Calculated properties

Compound & Symmetry & System & Theory & Remark & Result \\
\hline
amorphous In-Ga-Zn oxide (In:Ga:Zn = 3:2:1) & - & O atom (of those within 4 Å) whose 1s level changes most at an O vacancy (charge 0) & LAK on r²SCAN geometries & such values missed their lab check; a learned potential made the glass; some sites may ionize in a larger cell; some sites aren't minima in HSE06; some sites include a lasting rearrangement of the glass & ¹⁷O quadrupole coupling constant magnitude C_Q averaged over the 7 sites where the ¹⁷O bonds to 1 In, 1 Ga and 1 Zn 4.58 MHz \\
OH-terminated amorphous SiO$_2$ (4.1 OH nm⁻²) & - & band of the bend of OH bonded to Si (the highest in wavenumber of 3 such; one mode per cell) at the reacting site before the step O-H* + SiMe3(OEt) → O-SiMe2(OEt)* + CH4, 1.5 nm² surface cell & rev-vdW-DF2 & not checked against measurements; one small patch, and a learned potential made the glass & I$_{IR}$ per cell (E ⊥ surface) 22 km/mol \\
reaction Si$_2$H$_6$* → SiH$_3$SiH$_2$* + H* on Ru/Si-terminated CsCl-type RuSi(110) with 3.1 PF$_3$ per nm² preadsorbed & - & supercell area of 0.97 nm² & harmonic transition-state theory on r²SCAN+rVV10//rev-vdW-DF2 & the same calculation in rev-vdW-DF2 missed its lab check on clean surfaces' barriers; an adsorbate has partly split & 300 °C reverse rate constant per site at unit coverages, log10(k/s⁻¹) 4.1 \\
HfC & Fm-3m & Mn on Hf's site & DFT (r2SCAN) & not checked against measurements & defect formation energy of dissolved Mn, chemical potentials fixed by bulk Mn and bulk Hf 3.65 eV \\
monoclinic HfO$_2$ & No. 14 & pair made of a substitutional Sc impurity at the Hf site and a substitutional S impurity at the O site (Sc$_\text{Hf}$–S$_\text{O}$), q = -1, 3-fold coordinated O site, host O–Hf bond lengths 2.04–2.14 Å & DFT (r2SCAN) & such values missed their lab check & initial-state O 1s core-level binding energy shift relative to the pristine crystal, averaged over 2 atoms at 2.3 Å from the defect center (lower value of 2 inequivalent site types at that distance) -0.54 eV; initial-state chemical shift of the oxygen 1s binding energy, referenced to the perfect lattice, for the atom with the higher value of 2 distinct kinds lying 2.3 Å from the centre of the defect -0.34 eV; ΔE$_B$(O 1s) w.r.t. perfect bulk (initial-state approx., 1 atom, 2.4 Å from defect center) -0.56 eV; ΔE$_B$(O 1s) w.r.t. perfect bulk (initial-state approx., 1 atom, 2.9 Å from defect center) -0.31 eV; ΔE$_B$(O 1s) w.r.t. perfect bulk (initial-state approx., 1 atom, 3.2 Å from defect center) -0.16 eV; initial-state ΔE$_B$(O 1s), defective minus perfect crystal, for a single atom 3.4 Å from the defect centre (lower signed value of 2 site types there) -0.27 eV \\
hydrogenated amorphous carbon (a-C:H) with 36% H (modelled as C96H54) & - & reaction C=C + HBr → C(Br)-CH of one molecule with one C=C bond, at one 1.37 Å bond picked for a low product, with the attacked C bonded to 1 H and 2 C, and the double bond's other C to 3 C at angles of 108° and 127° to the bond & PBE0-D3(BJ) on r²SCAN+rVV10 geometries & not checked against measurements; the glass is a bond-switching model; other bonds change too; the molecule is no longer intact at the start & encounter complex energy relative to the infinitely separated molecule and glass -1.37 eV \\
monoclinic O$_2$Zr & - & N in an interstitial position (N$_\text{i}$), overall spin moment 1 μB when the defect charge is +4, 0 μB when it is +3, metastable arrangement when it is +3 & DFT (r2SCAN) & one charge is never the lowest (negative U) & configuration-coordinate difference ΔQ between the q = +4 and q = +3 equilibrium geometries 2.13 amu^½ Å; max. atomic displacement, +4/+3 0.25 angstrom \\
CH$_3$CH(CH$_3$)OH* → CH$_3$CH(CH$_2$)OH* + H* on Ir(111) precovered with 2.9 PF$_3$/nm² & - & supercell area of 1.03 nm² & harmonic transition-state theory on optB88-vdW//rev-vdW-DF2 & the same calculation in rev-vdW-DF2 missed its lab check on clean surfaces' barriers; may be too fast, as any rise to the separated fragments isn't counted & decadic logarithm of the forward rate coefficient in s⁻¹ at 200 °C 4.2; decadic logarithm of the forward rate coefficient in s⁻¹ at 300 °C 5.5; decadic logarithm of the forward rate coefficient in s⁻¹ at 400 °C 6.4 \\
amorphous gallium zinc oxide with an atomic Ga:Zn ratio of 5:1 & - & O atom (bonded to 3 Ga; 3.80 Å from the defect) at an O vacancy (charge 0; the missing O was bonded to 3 Ga; nearest metals Ga at 1.6 Å, Ga at 1.6 Å, Ga at 2.9 Å, Zn at 3.7 Å and Ga at 3.7 Å) & HSE06 on r²SCAN geometries & such values missed their lab check; a learned potential made the glass & C_Q (e²qQ/h) of ¹⁷O 6.02 MHz \\
SiH$_3$F on the Si-terminated ZrSi$_2$(021) surface (axes c < a < b) & - & - & RPBE//rev-vdW-DF2 & the same calculation in rev-vdW-DF2 missed its lab check & adsorption energy ΔE$_{ads}$ (exothermic negative) 0.00 eV; ΔE$_f$ (vs. HF(g), SiH$_4$(g), H$_2$(g)) -0.98 eV \\
wurtzite GaN alloyed with Mg and Sn at 16.7% and 16.7% of the cation sites, respectively & - & single-domain, fully relaxed Ga$_{32}$Mg$_8$Sn$_8$N$_{48}$ supercell, one special quasi-random structure & DFT (r2SCAN) & not checked against measurements & elastic stiffness coefficient c11 (Voigt notation) 301 GPa; elastic stiffness coefficient c12 (Voigt notation) 118 GPa; elastic stiffness coefficient c13 (Voigt notation) 91 GPa; elastic stiffness coefficient c33 (Voigt notation) 312 GPa; elastic stiffness coefficient c44 (Voigt notation) 81 GPa \\
α-GeSe & - & substitutional Ta impurity at the Ge site (Ta$_\text{Ge}$) & hybrid DFT (HSE06) & spin-orbit coupling matters here, and is left out; less sure for a partly filled d or f shell & (-1/0) charge transition level below the CBM 0.30 eV \\